{"compound": "aqueous-phase ligand substitution step [MoO3(C3H2O4)(H2O)]²⁻ + C3H4O4 ⇄ [MoO2(C3H2O4)(C3H3O4)(OH)]²⁻ + H2O", "system": "ligand, in any protonation state: malonate", "method": "LC-ωPBE-D3(BJ)/SMD//B3LYP-D4 with no outer waters", "remark": "not checked against measurements, and ωB97M-V/SMD's mean absolute error on binding constants is 9.3 log units", "log10 of the equilibrium constant at 25 °C": 6.1}
{"compound": "2H-AlN", "system": "substitutional Sb impurity at the N site, charge +1, spin 1/2, about C3v symmetry, nucleus: Al with 4 N at 1.88 to 1.90 Å, 3.56 Å from the atom with the most spin, mean of 6 alike", "method": "r²SCAN on HSE06 geometries", "quadrupole coupling eQVzz/h of ²⁷Al [MHz]": 2.09, "net spin on the atom (in its Voronoi cell) [electrons]": 0.000}
{"compound": "zinc-blende GaAs", "space_group": "F-43m", "system": "As on Ga's site next to B on Ga's site, in its lowest form at each charge", "method": "HSE06 hybrid DFT", "transition level above valence band (+1/0) [eV]": 0.74, "pressure coefficient of the transition level's height above the valence band (+1/0) [meV/GPa]": 8, "pressure coefficient of the transition level's depth below the conduction band (+1/0) [meV/GPa]": 109}
{"compound": "sapphire (Al2O3)", "system": "substitutional Cl impurity at the O site neighboring a substitutional Ca impurity at the Al site, charge +2, spin 1, about C1 symmetry, nucleus: O with 4 Al at 1.87 to 2.24 Å and 1 O at 2.11 Å, with the most spin", "method": "HSE06 hybrid DFT", "isotropic ¹⁷O hyperfine coupling a [MHz]": -30.1, "axial ¹⁷O hyperfine coupling b (A∥ = a + 2b) [MHz]": -46.2, "quadrupole coupling eQVzz/h of ¹⁷O [MHz]": -9.53, "field-gradient asymmetry η": 0.35, "net spin on the atom (in its Voronoi cell) [electrons]": 0.564, "net s spin on the atom (in its PAW sphere) [electrons]": 0.011}
{"compound": "Ge(110):H (1 H per top Ge)", "system": "etch step (*Ge)(*GeH)2GeBr + HF(g) → (*Ge)(*GeH)GeBrF + *GeH2 (HF breaking the Ge-Ge chain bond), 1.36 nm² slab model", "method": "r²SCAN+rVV10", "length of the new Ge-F bond in the product [Å]": 1.79, "length of the new Ge-H bond in the product [Å]": 1.56}
{"compound": "the gas-phase protolysis Ru(CH3)Cp(CO)2 + CH3CH2OH → Ru(CH3CH2O)Cp(CO)2 + CH4", "method": "transition-state theory with Eckart tunneling on PW6B95-D3(BJ)//ωB97X-D3(BJ)", "remark": "the same calculation in ωB97M-V missed its lab check on rates; another path may be far faster", "log10 of the rate constant in cm³ molecule⁻¹ s⁻¹ (100 °C, high-pressure limit)": -43.2, "log10 of the rate constant in cm³ molecule⁻¹ s⁻¹ (200 °C, high-pressure limit)": -37.2, "log10 of the rate constant in cm³ molecule⁻¹ s⁻¹ (300 °C, high-pressure limit)": -33.3, "log10 of the rate constant in cm³ molecule⁻¹ s⁻¹ (400 °C, high-pressure limit)": -30.5}
{"compound": "H–Si(100)(2×1) with one Si–H bond per dimer atom", "system": "band of the Si-H stretch of SiH bonded to three Si (the lower in wavenumber of 2 such; one mode per cell) at the reacting site after the step Si-H* + Mo(NtBu)2(NMe2)2 → Si-Mo(NtBu)2(NMe2)* + HNMe2, A_cell = 1.2 nm²", "method": "r²SCAN+rVV10", "remark": "the product may have lower forms", "mean length of the stretching bonds [Å]": 1.496, "Cartesian force constant between the bond's two atoms (along the bond) [eV/Å²]": 15.7}
{"compound": "gaseous MoCpH2", "system": "name: (cyclopentadienyl)dihydridomolybdenum", "method": "binary-encounter-Bethe (BEB) theory on G0W0 levels//ωB97X-D3(BJ)", "remark": "not checked against measurements", "peak total electron-impact ionization cross section [Å²]": 18.7, "electron energy at the peak of the ionization cross section [eV]": 68}
{"compound": "reaction Ru(EtCp)(dmpd)* → Ru(cyclo[C(CH2CH3)CCHCHCH])(dmpd)* + H* on Ru(10-15) precovered with 11.8 H per nm²", "system": "1.69 nm² cell, dmpd: 2,4-dimethylpentadienyl", "method": "r²SCAN+rVV10//rev-vdW-DF2", "remark": "the same calculation in rev-vdW-DF2 missed its lab check on clean surfaces' barriers; the barrier may be far too high, as the path may not begin at the reactant's lowest pose", "activation barrier from the adsorbed reactant [eV]": 0.99, "energy of the transition state relative to the gas-phase reactant [eV]": -2.31}
{"compound": "inward F diffusion at the RuSi(110) surface (CsCl structure, Ru/Si termination)", "system": "the most weakly bound atom of an adsorbed layer of 5.5 F atoms/nm² (4 per cell), with the others left on the surface, from its most stable site on the surface to that 2.15 to 4.3 Å deep", "method": "rev-vdW-DF2", "remark": "not checked against measurements; metastable, as a structure with another adatom moved lies lower; a lower route may have been missed; a lower minimum on the outer side makes the barrier from there higher; the saddle leads to a state with a displaced host atom; the saddle leads to a state with another adatom moved", "overall barrier (without zero-point energy) [eV]": 4.63, "zero-point correction to the barrier [eV]": -0.01, "rate prefactor (300 °C) [s⁻¹]": 5.5e+11}
{"compound": "MoSi2", "space_group": "I4/mmm", "system": "substitutional K impurity at the Mo site, chemical potentials bounded by the elemental phases or spontaneous vacancy formation, competing compounds not considered", "method": "PBEsol on r²SCAN geometries", "remark": "not checked against measurements; may not be converged with the cell's size", "solution energy (Mo-rich, K from bulk K) [eV]": 8.42, "solution energy (Si-rich, K from bulk K) [eV]": 6.62}
{"compound": "MgO", "space_group": "Fm-3m", "system": "Mg vacancy neighboring a substitutional Ti impurity at the Mg site, charge +1, spin 1/2, about Cs symmetry, nucleus: Mg with 6 O at 2.01 to 2.23 Å, 2.23 Å from the atom with the most spin", "method": "r²SCAN on HSE06 geometries", "remark": "HSE06, which gave the structure, may spread the hole too far", "quadrupole coupling eQVzz/h of ²⁵Mg [MHz]": 3.95, "net spin on the atom (in its Voronoi cell) [electrons]": 0.005}
{"compound": "amorphous SrTiO3", "system": "reaction Sr-O + NH3 → Sr-NH2 + H-O of one molecule with one Sr-O bond, at one 2.5 Å bond picked as typical, with the attacked Sr bonded to 8 O, and the leaving O to 1 Ti and 3 Sr at angles of 94°, 106° and 114° to the bond", "method": "PBE0-D3(BJ) on r²SCAN+rVV10 geometries", "remark": "the same calculation in r2SCAN+rVV10 missed its lab check on reaction energies; a learned potential made the glass; other bonds change too; the search is unsure in glasses with a metal", "reaction energy (from the free gas and the empty glass, negative if favourable) [eV]": 1.39}
{"compound": "Cl hopping along the coincidence-site interface of Cu(111) with Si-terminated cubic 3C-SiC(111)", "system": "coincidence-site match of 13:9 surface cells, θ = 13.9°, SiC strain -1.4%, -1.4%", "method": "GGA-PBEsol", "remark": "the same calculation in r2SCAN missed its lab check; an idealized interface", "migration barrier of the pair of substitutional Cl and a vacancy on Cu sites (along [-101]) [eV]": 2.30, "migration barrier of the pair of substitutional Cl and a vacancy on Cu sites (along [1-21]) [eV]": 2.30, "migration barrier of the Cl interstitial or interstitialcy (along [-101]) [eV]": 1.16, "migration barrier of the Cl interstitial or interstitialcy (along [1-21]) [eV]": 1.16}
{"compound": "metathesis reaction WH2F4 + SiH4 → WH3F3 + SiH3F in the gas phase", "method": "ωB97M-V//ωB97X-D3(BJ)", "remark": "not checked against measurements", "reaction enthalpy at 298 K [kJ/mol]": -42.6, "Gibbs energy of reaction at 100 °C and 1 bar [kJ/mol]": -53.0, "Gibbs energy of reaction at 200 °C and 1 bar [kJ/mol]": -55.8, "Gibbs energy of reaction at 300 °C and 1 bar [kJ/mol]": -58.6, "Gibbs energy of reaction at 400 °C and 1 bar [kJ/mol]": -61.4}
{"compound": "bilayer of a-Al2O3 on top of a-In3GaZn2O8", "system": "In atom (bonded to 4 O at 2.08 to 2.16 Å and 1 N at 2.19 Å; bonded to the added N; 6.4 Å into the amorphous In3GaZn2O8 from the interface) at an O vacancy with added N (charge +1; 7.0 Å into the amorphous In3GaZn2O8 from the interface) in a stack", "method": "PBEsol ΔSCF on HSE06 geometries", "remark": "atoms' shifts narrowly missed their lab check; one small model of the interface; includes a wider rearrangement of the stack", "core-level In 3d binding-energy shift (relative to the mean line inside the amorphous In3GaZn2O8 without the defect) [eV]": 0.06, "initial-state part of the In 3d shift (relative to the mean line inside the amorphous In3GaZn2O8 without the defect) [eV]": 0.14, "final-state (screening) part of the In 3d shift (relative to the mean line inside the amorphous In3GaZn2O8 without the defect) [eV]": -0.08}
{"compound": "BP", "space_group": "F-43m", "system": "O substituting for P at the (111) coherent twin boundary, rotational twin, charge state +1", "method": "HSE06 on r²SCAN geometries", "remark": "not checked against measurements", "segregation energy (on the site nearest the fault plane, negative if bound, from the side of the polar fault on which the guest's energy is lower) [eV]": 0.067, "segregation energy (on the lowest site near the fault, negative if bound, from the side of the polar fault on which the guest's energy is lower) [eV]": 0.005}
{"compound": "metathesis reaction MoO2Br2 + SiCl(CH3)3 → MoO2BrCl + SiBr(CH3)3 in the gas phase", "method": "r²SCAN-D4//ωB97X-D3(BJ)", "remark": "not checked against measurements", "reaction enthalpy at 298 K [kJ/mol]": 8.2}
{"compound": "gaseous TeCl", "system": "name: tellurium monochloride", "method": "binary-encounter-Bethe (BEB) theory on Hartree-Fock orbitals with an ωB97M-V threshold", "remark": "this method missed its lab check", "peak total electron-impact ionization cross section [Å²]": 8.29}
{"compound": "gas-phase dissociative ionization e⁻ + SeH(NMe2) → SeH + NMe2⁺ (rearranged) + 2 e⁻", "method": "r²SCAN-D4//ωB97X-D3(BJ)", "remark": "not checked against measurements", "thermochemical threshold energy at 0 K [eV]": 7.81}
{"compound": "SiO2(101) (α-cristobalite, single SiOH: 4.9 nm⁻²)", "system": "N atom (in a molecule with no bond to the surface; bonded to 2 H and N; accepting an H bond from O) of intact adsorbed MeNHNH2, areal coverage of 0.61 per square nanometer", "method": "PBEsol ΔSCF on r²SCAN+rVV10 geometries", "remark": "its lab check passed, but had no case like this", "core-level N 1s binding energy (from the vacuum level of the adsorbate-free surface, calibrated to one measured line) [eV]": 406.46}
{"compound": "amorphous Ga-Zn oxide (Ga:Zn = 1:1)", "system": "Zn atom (neighbours O at 1.86, 1.90, 1.99 and 2.21 Å; nearest metal Zn at 2.68 Å; 2.4 Å from the defect) at interstitial H (charge +1; as a hydroxyl; nearest metals Zn at 2.4 Å, Zn at 2.4 Å, Zn at 2.4 Å, Zn at 2.7 Å and Ga at 2.7 Å)", "method": "HSE06 ΔSCF on r²SCAN geometries", "remark": "not checked against measurements; a learned potential made the glass; without the cell's charged background, about 0.2 eV higher per unit of positive charge", "core-level Zn 2p binding-energy shift (relative to its element's mean in the defect-free film) [eV]": 0.24}
{"compound": "hydroxylated m-HfO2(-111) slab carrying 2.3 terminal OH and 2.3 bridging OH groups per square nanometre", "system": "reaction O-H* + O-InMe2* → (O)2InMe* + CH4 (later ligand exchange; following O-H* + InMe3 → O-InMe2* + CH4; the grafted In is bonded to one O and one OH of the surface), lateral cell size 1.31 nm²", "method": "transition-state theory on HSE06-D3(BJ)//r²SCAN+rVV10", "remark": "r2SCAN+rVV10 missed its lab check on barriers", "log10 of the rate constant of crossing the barrier in s⁻¹ (100 °C)": -8.0, "log10 of the rate constant of crossing the barrier in s⁻¹ (200 °C)": -3.5, "log10 of the rate constant of crossing the barrier in s⁻¹ (300 °C)": -0.6, "log10 of the rate constant of crossing the barrier in s⁻¹ (400 °C)": 1.4}
{"compound": "H elimination from adsorbed SiH2I2 to adsorbed SiHI2 on Si-terminated RhSi(011) (MnP-type, lattice axes b < a < c) carrying 8.8 Cl/nm²", "system": "lateral cell area: 1.58 nm²", "method": "r²SCAN+rVV10//rev-vdW-DF2", "remark": "the same calculation in rev-vdW-DF2 missed its lab check on clean surfaces' barriers; any barrier to entering the layer is left out; no saddle, and the path may rise further", "energy of the proposed path's top relative to the gas-phase reactant [eV]": -0.18}
{"compound": "a-In–Ga–Zn–O with cation ratio In:Ga:Zn = 1:3:6", "system": "O atom (bonded to 4 Zn; 2.97 Å from the defect) at an O vacancy holding one H (charge +1; as H on metal; the missing O was bonded to 1 Ga and 2 Zn; nearest metals Zn at 1.8 Å, Ga at 1.8 Å, Ga at 2.8 Å, Zn at 2.9 Å and Zn at 3.4 Å)", "method": "r2SCAN meta-GGA", "remark": "not checked against measurements; a learned potential made the glass; without the cell's charged background, about 0.2 eV higher per unit of positive charge; with the core hole its sign may differ", "initial-state O 1s binding-energy shift (relative to its element's mean in the defect-free film) [eV]": 0.04, "initial-state O 1s binding-energy shift (relative to the same atom without the defect) [eV]": 0.12}
{"compound": "HfZrO4", "space_group": "Pc", "system": "Hf vacancy, total spin moment of 0 μB in the -2 charge state and 1 μB in the -3 charge state, with a metastable structure in the -3 charge state", "method": "HSE06 hybrid DFT", "remark": "a lower electronic state was found; one charge is never the lowest (negative U); from an extrapolated curve; such values missed their lab check", "relaxation energy (charge -3, from the geometry of charge -2) [eV]": 4.43}
{"compound": "rutile TiO2", "space_group": "P42/mnm", "system": "substitutional F impurity at the O site neighboring a substitutional F impurity at the O site, charge +1, spin 1/2, about C1 symmetry, nucleus: F with 3 Ti at 2.12 to 2.14 Å, part of the defect, 6.78 Å from the atom with the most spin", "method": "r²SCAN on HSE06 geometries", "remark": "this charge is never the stable one; in a test radical the isotropic part was over 25% off the all-electron value", "isotropic ¹⁹F hyperfine coupling a [MHz]": -0.05, "axial ¹⁹F hyperfine coupling b (A∥ = a + 2b) [MHz]": 0.16}
{"compound": "hafnon (HfSiO4)", "system": "substitutional Ag impurity at the Si site", "method": "r2SCAN meta-GGA", "Bader charge of the Ag atom (defect charge +1) [e]": 1.18, "Bader charge of the Ag atom (defect charge 0) [e]": 1.32, "Bader charge of the Ag atom (defect charge -1) [e]": 1.21, "Bader charge of the Ag atom (defect charge -2) [e]": 0.98, "Bader charge of the Ag atom (defect charge -3) [e]": 0.61}
{"compound": "gaseous MnCp(PH3)", "system": "name: (cyclopentadienyl)(phosphine)manganese", "method": "ωB97M-V//ωB97X-D3(BJ)", "remark": "not checked against measurements", "adiabatic electron affinity (the anion is in loosely held pieces) [eV]": 0.77}
{"compound": "HfB2", "space_group": "P6/mmm", "system": "O trapped at a vacancy of Hf", "method": "r²SCAN+rVV10 on rescaled r²SCAN geometries", "remark": "not checked against measurements", "log10 of the vacancies per host atom needed to trap half of the O (100 °C)": -25.6, "log10 of the vacancies per host atom needed to trap half of the O (400 °C)": -14.8, "log10 of the vacancies per host atom needed to trap half of the O (800 °C)": -9.8}
{"compound": "ZrC", "space_group": "Fm-3m", "system": "Bi impurity, chemical potentials bounded by the elemental phases or spontaneous vacancy formation, competing compounds not considered", "method": "PBEsol on r²SCAN geometries", "remark": "the same calculation in r2SCAN missed its lab check", "equilibrium activation energy of diffusion by C vacancies, from its most stable site (Zr-rich) [eV]": 3.34, "equilibrium activation energy of diffusion by C vacancies, from its most stable site (C-rich) [eV]": 4.99}
{"compound": "bare (110)-oriented RuAl surface", "system": "ordered monolayer of the amine C4H11N (R-NH2 → RNH2*, R = butyl), Γ = 3.99 molecules nm⁻², 1/cell", "method": "rev-vdW-DF2", "remark": "r2SCAN+rVV10's magnetism here may be an artefact", "number of gauche bonds in the tails [per cell]": 0, "mean number of bonds to the surface [per molecule]": 1, "bond length from the molecule's N to the surface's Ru [Å]": 2.24}